Computed values

Mg8SeTe7 [Fmm2] by HSE06 => volume 33 Å³ per atom